Computed values

EAM (force field) run on TiFePt2 (space group I4/mmm) finished: lowest optical phonon at the zone centre (negative if imaginary) = 107.8 cm⁻¹